* GaZn2RuBa(110) [#123], outermost layer 2 Zn, subsurface BaRuGa: r2SCAN meta-GGA electron work function 3.82 eV
* AlSrGe(0001) [#187], outermost layer Sr, subsurface AlGe: r2SCAN meta-GGA electron work function 3.05 eV
* GaMnRh2(111) [#225], outermost layer a half-occupied layer of Mn, subsurface Rh: r2SCAN meta-GGA electron work function 4.02 eV
* Bi8Se7(0001) [#164], outermost layer Se, subsurface Bi, Se, Bi, Se, Bi, Bi, Se, Bi, Se, Bi, Se, Bi, Bi, Se, Bi, Se, Bi, Se, Se, Bi, Se, Bi, Se, Bi, Bi, Se, Bi, Se, Bi, Se, Bi, Bi, Se, Bi, Se, Bi, Se and Bi: r2SCAN+rVV10 electron work function 4.96 eV